formula, space group, system, experiment, functional, result
γ-CuBr, -, +1% biaxial strain in the (001) plane, "unstrained CuBr (cubic, F-43m): band gap 2.94 eV (300 K, direct)", LDA+SOC, calculated smallest direct gap 0.313 eV
SrBaZr2O6, P4/mmm, +0.75% uniaxial strain along [100], -, PET-OMAD-S+D3(BJ) (machine-learned potential), "energy relative to the unstrained cell 0.730 meV/atom; uniaxial stress, positive in tension 2.192 GPa"